{"compound": "MgSiAs2(110) (I-42d) on an AgGaSe2(110) (I-42d) substrate", "method": "r²SCAN+rVV10 with dielectric-dependent hybrid r²SCAN band edges", "remark": "not checked against measurements", "valence band discontinuity ΔEv (positive if higher in MgSiAs2) [eV]": 0.21, "conduction band discontinuity ΔEc (positive if higher in MgSiAs2) [eV]": 0.58}
{"compound": "largely disordered Cu3Lu on a-ZrO2, with 7 interfacial O atoms per nm²", "method": "DFT (r2SCAN)", "remark": "a learned potential made the glass", "workfunction of the detached gate metal [eV]": 4.164}
{"compound": "Ni3Si on a-ZrO2", "method": "r²SCAN with HSE06 band edges", "remark": "a learned potential made the glass; doubtful", "ΦBp [eV]": 3.491}
{"compound": "I-42m Cu2ZnSiTe4(001) on Fm-3m CaS(100)", "method": "r²SCAN+rVV10", "work of separation [J/m2]": 0.78, "smallest cross-interface atomic separation [Å]": 2.25, "interfacial dipole shift [eV]": 0.82}
{"compound": "Os(0001) on YF3(111) (β-YF3 structure)", "method": "r²SCAN+rVV10", "interfacial distance [Å]": 2.10}
{"compound": "crystalline AlTa on a-Al2O3, with 4.5 interfacial O atoms per nm²", "method": "r²SCAN with HSE06 band edges", "remark": "a learned potential made the glass; doubtful", "ΦBp [eV]": 4.537}
{"compound": "MoO3(100) (molybdite type)–Ni(001) interface", "method": "r²SCAN+rVV10 with HSE06 band edges", "ΦBn [eV]": 0.38}
{"compound": "TiPdGe on top of H-terminated diamond(111)", "method": "r²SCAN with HSE06 band edges", "remark": "this method failed its lab check", "ΦBn [eV]": 4.77, "ΦBp [eV]": 0.53}